Calculated properties

| Compound | Space group | Method | Site magnetic moment (max.) [μ_B] | Volume magnetization μ_0M [T] | Absolute spin polarisation at the Fermi level [%] | min(E_non-FM) − E_FM [meV per magnetic atom] |
|---|---|---|---|---|---|---|
| tetragonal UTa4C5 | I4/m, no. 87 | r2SCAN | 0.43 | 0.00 | 0.0 | -19 |